When (H3O)FeMo2O8·2H2O (#1) is calculated with r2SCAN+U+rVV10 shifted to the HSE06 gap, the onset of direct absorption at 1 per μm is 4.29 eV, the calculated onset above band gap is 0.37 eV, the onset of direct absorption at 10 per μm is 4.52 eV, the direct absorption at 589 nm is 0.00 per μm and the efficiency of an ideal solar cell 0.5 μm thick by direct absorption is 0.0 %.
We ran r2SCAN on FeB-type HfSi (Pnma) and found that its absorption of a small sphere in water (400 to 700 nm) is 14 μm²/μm³ and its absorption of a small sphere in water (700 to 1350 nm) is 4.7 μm²/μm³.
We ran r2SCAN+rVV10 on Zr4TiTe8 (#12) and found that its mean Bader charge (Zr) is 1.66 e, its mean Bader charge (Ti) is 1.30 e and its mean Bader charge (Te) is -0.99 e.
We ran r2SCAN on GdUIr2 (#11) and found that its states at the Fermi level per eV per atom of its element (Gd 5d) is 0.45, its states at the Fermi level per eV per atom of its element (Gd 4f) is 0.026, its states at the Fermi level per eV per atom of its element (U 6d) is 0.48, its states at the Fermi level per eV per atom of its element (U 5f) is 1.13 and its states at the Fermi level per eV per atom of its element (Ir 5d) is 0.14.
When LaNiSn (C2/m) is calculated with r2SCAN, the unscreened plasma energy of free electrons is 3.44 eV, the least unscreened plasma energy over polarisations is 3.31 eV, the lowest plasmon is 13.07 eV, the sunlight absorbed by an opaque piece is 47 %, the daylight through a 10 nm film is 29 % and the width of hyperbolic range is 0.00 eV.
When Ba2Pd4InSb3 (#115) is calculated with r2SCAN, the plasma frequency is 4.07 eV, the rms Fermi velocity is 5.30 ×10⁵ m/s, the resistivity times mean free path is 16.6 ×10⁻¹⁶ Ω m², the lowest plasma frequency is 2.60 eV, the highest plasma frequency is 4.63 eV and the resistivity times mean free path along best axis is 13.0 ×10⁻¹⁶ Ω m².
We ran r2SCAN+rVV10 on LaInBr (R-3m) and found that its nearest neighbours (In–In) is 2.81 Å and its nearest neighbours (La–Br) is 3.12 Å.
We ran r2SCAN on La2Ir3PtP4 (#115) and found that its mean Bader charge (La) is 1.62 e, its mean Bader charge (Ir) is -0.58 e, its mean Bader charge (Pt) is -0.52 e and its mean Bader charge (P) is -0.24 e.
When CaCo2Ga5 (#71) is calculated with r2SCAN, the absorption of a small sphere in water (400 to 700 nm) is 17 μm²/μm³ and the absorption of a small sphere in water (700 to 1350 nm) is 5.6 μm²/μm³.
When La2ScIr4As3 (#115) is calculated with r2SCAN, the unscreened plasma energy of free electrons is 2.23 eV, the least unscreened plasma energy over polarisations is 1.98 eV, the lowest plasmon is 15.10 eV, the sunlight absorbed by an opaque piece is 54 %, the daylight through a 10 nm film is 29 % and the width of hyperbolic range is 0.00 eV.
We ran r2SCAN on Y7Ir2Te2 (#44) and found that its interband ε2 (0.5 eV) is 45, its interband ε2 (0.75 eV) is 32, its interband ε2 (1 eV) is 31, its interband ε2 (1.25 eV) is 26, its interband ε2 (1.5 eV) is 16 and its interband ε2 (2 eV) is 12.
We ran r2SCAN on CaYB12 (#123) (remark: metallic, and in good metals electrons carry most of the heat) and found that its bulk over shear modulus is 1.79, its longitudinal sound speed is 9.73 km/s, its transverse sound speed is 5.51 km/s, its mean sound speed is 6.13 km/s, its Debye temperature is 849 K and its minimum lattice thermal conductivity is 2.5 W/(m K).